Calculated properties

[r2SCAN meta-GGA] BiErO3 in R3c: formation energy from the elements = -2.59 eV atom⁻¹